{"formula": "Cr2AsP", "sg": "Pmmn", "case": "(012) face", "xc": "DFT (r2SCAN)", "work function [eV]": 4.52}
{"formula": "Nb6BeSn", "sg": "Pm-3", "case": "(210) face", "xc": "DFT (r2SCAN)", "work function [eV]": 4.41}
{"formula": "HfMnGe", "sg": "P-62m", "case": "(20-21) face", "xc": "DFT (r2SCAN)", "work function [eV]": 4.06}
{"formula": "Rb4Ba6Ni5Ir5O30", "sg": "P-3m1", "case": "(01-12) face", "xc": "DFT (r2SCAN)", "work function [eV]": 4.45}